Computed values

Compound, Space group, Case, Functional, Result
CdHg3Zn3Te7, R3m, "+2.4% biaxial strain in the (0001) plane, other dimensions held", DFT-r2SCAN, "strain energy Es 10.69 meV atom⁻¹; average in-plane normal stress (+ tensile, − compressive) 2.139 GPa"
Ag3AlGa2S6, P31c, +0.8% uniaxial strain along [11-20], DFT-PBEsol, strain energy Es 0.271 meV atom⁻¹; tension-positive uniaxial stress 0.643 GPa